Computed values

Si₀.₅Ge₀.₅(100)-(2×1) with one H per dimer atom, after taking up 2.4 HCl per nm², reaction HCl(g) → HCl(surface, split or whole), surface unit cell of 1.23 nm² | RPBE//r²SCAN+rVV10 (remark: r2SCAN+rVV10 missed its lab check on metals; a rebuilt layer, which a real surface needn't reach; one random arrangement of the alloy) | ΔEr averaged over coverage from 0 to this value: -0.46 eV | mean energy change of the reaction on going from 1.6 nm⁻² to this coverage: -0.50 eV
silicon (Si), substitutional I (I_Si), q = +1, defect density 1×10²⁰ cm⁻³, without phonon-carrier scattering | HSE06 (partly with r²SCAN force constants) + T-matrix and Boltzmann transport (remark: the same calculation in r2SCAN missed its lab check on dopants that give free carriers; rough, as its electronic state depends on the k-points) | average defect scattering rate of 1 THz phonons from mass contrast alone: 0.39 ns⁻¹ | average defect scattering rate of 1.5 THz phonons from mass contrast alone: 2.7 ns⁻¹ | average defect scattering rate of 2 THz phonons from mass contrast alone: 16 ns⁻¹ | average defect scattering rate of 3 THz phonons from mass contrast alone: 330 ns⁻¹ | average defect scattering rate of 4 THz phonons from mass contrast alone: 87 ns⁻¹ | average defect scattering rate of 6 THz phonons from mass contrast alone: 63 ns⁻¹
amorphous InGaZnO₄ (a-InGaZnO₄), In atom (bonded to 5 O; to 6 O without the defect; 2.42 Å from the defect) at an O vacancy (charge +2; the missing O was bonded to 1 In, 1 Ga and 2 Zn; nearest metals Ga at 2.0 Å, Zn at 2.1 Å, Zn at 2.2 Å, In at 2.4 Å and Ga at 3.5 Å) | r²SCAN (remark: such values missed their lab check, which had only other elements; a learned potential made the glass) | C_Q(¹¹⁵In): 249 MHz | electric field gradient asymmetry parameter: 0.29
the gas-phase dissociation Ga(tBu) → Ga + tBu | PBE0-D3(BJ)//ωB97X-D3(BJ) (remark: not checked against measurements) | bond dissociation energy at 0 K: 2.03 eV
an isolated pair of neutral He and Tc atoms, lowest electronic state found, spin-unrestricted | scalar-relativistic r²SCAN | total spin squared ⟨S²⟩ at an interatomic distance of 0.3 Å: 3.75 | total spin squared ⟨S²⟩ at an interatomic distance of 0.35 Å: 3.75 | total spin squared ⟨S²⟩ at an interatomic distance of 0.4 Å: 3.75 | total spin squared ⟨S²⟩ at an interatomic distance of 0.45 Å: 3.75 | total spin squared ⟨S²⟩ at an interatomic distance of 0.5 Å: 3.75 | total spin squared ⟨S²⟩ at an interatomic distance of 0.6 Å: 3.76
tantalum(V) nitride (Ta₃N₅) (Cmcm), Ti at an interstitial site (Tiᵢ) | HSE (remark: a lower state may be missing; this method missed its lab check on levels) | spectral width of the emission at T = 300 K (h⁺ capture, initial q = +3): 0.53 eV
splitting of CH₃N(C)CH₂C(CH)O* into co-products CH₃N(C)CH₂CO* and CH* on the (111) face of nickel | rev-vdW-DF2 (remark: this method missed its lab check) | ETS − EIS, with the adsorbed reactant as initial state: 0.69 eV
C replacing O in the TiN(001)/m-HfO₂(010)/TiN(001) stack with 3.7 additional O per square nanometre, distance to the outermost electrode plane 2.2 Å, interface 1, neighbours: 2 Hf, 1 Ti, sheet density 9.4×10¹³ cm⁻² | LAK (remark: one site in one model; only its sign was checked against measurements) | electron barrier shift (positive for an increase in effective work function): 0.25 eV
Co substituting for Al at the (211) twin boundary in θ-CuAl2, solute concentration per unit boundary area: 1.36 nm⁻² | r²SCAN (remark: not checked against measurements; may include another fault beside the boundary) | most-stable-site segregation energy, bulk CuAl₂ same-site reference, negative when bound: -0.75 eV
the aqueous oxidation of the Si-Si bond of Si(SiH3)3-SiH3 (a cluster model of silicon) by HO2⁻, 3 further explicit waters, etchant at 1 mol/L, multistep oxidation | ωB97M-V/C-PCM//B3LYP-D4 (remark: this method missed its lab check; the change with temperature is unreliable) | log10 k (Eyring, per bond, k in s⁻¹, 80 °C, 1 M etchant): 6.7
m-hafnia, Ti-H pair (Ti_Hf–Hᵢ), charge 0, spin 1/2, about C1 symmetry, nucleus: Hf with 7 O at 2.04 to 2.24 Å, 3.51 Å from the atom with the most spin | HSE | net spin within the atom's Voronoi cell: 0.001 electrons | d contribution to the site's PAW-sphere spin magnetisation: 0.001 electrons
reaction 3 Ir(EtCp)(cod)(g) + 5 SiH3N(CH3)2(g) → Ir3Si5(s) + 3 cyclo[C(CHCH3)CHCHCHCH](g) + 3 CHCCCH(g) + 17/2 C2H2(g) + 5 HCN(g) + 28 H2(g), cod: 1,5-cyclooctadiene | r²SCAN+rVV10//rev-vdW-DF2 (remark: this method missed its lab check, putting depositions too far uphill) | reaction energy (electronic): 49.63 eV | reaction Gibbs energy at 200 °C with all gaseous species at partial pressures of 1 bar: 16.44 eV | reaction Gibbs energy at 300 °C with all gaseous species at partial pressures of 1 bar: 10.81 eV | reaction Gibbs energy at 400 °C with all gaseous species at partial pressures of 1 bar: 5.11 eV
C3≡Si• center with its central Si replaced by Sb near the polar-face 4H-SiC/SiO₂ interface, 0.8 Å from the SiO₂/4H-SiC(0001) Si-face interface (interface 1), on the 4H-SiC side | TASK (remark: one site in one model; shallow levels aren't counted) | equilibrium charge state for EF = E_VBM of 4H-SiC: 1 e | stable charge state at the CBM of 4H-SiC: 0.00 e
Ru(0001), with a quarter layer of O in hcp hollows (2×2), Cl atom (bonded to Zr) of intact adsorbed ZrCl4, coverage 0.99 per nm² | r²SCAN ΔSCF on r²SCAN+rVV10 geometries (remark: not checked against measurements) | Cl 2p3/2 BE shift (after adding the work function of the surface without adsorbates, reference: Cl attached to Zr in ZrCl₄ vapor): -2.36 eV | initial-state contribution to the Cl 2p3/2 core-level shift relative to Cl bonded to Zr in gas-phase ZrCl₄, with the work function of the adsorbate-free surface added: -0.47 eV | screening term in ΔEB(Cl 2p3/2) relative to Zr-bound Cl in ZrCl₄(g), with the adsorbate-free work function φ added to the Fermi-referenced EB: -1.89 eV
4H-silicon carbide, P-F pair (P_C–Fᵢ), 4H polytype, charge 0, on the C site with 4 Si at 1.88 to 1.90 Å, atom: F with 3 Si at 1.88 to 2.01 Å, 1 P at 2.25 Å and 5 C at 2.28 to 2.34 Å, part of the defect | r²SCAN | ground-state Bader charge of F: -0.96 e
copper (111) surface, bare before adsorption, with 1.5 × 10¹⁴ O atoms/cm² adsorbed, reaction O(g) → O(surface), surface unit cell of 0.66 nm² | RPBE//r²SCAN+rVV10 (remark: r2SCAN+rVV10 missed its lab check) | ΔEr averaged over coverage from 0 to this value: -4.04 eV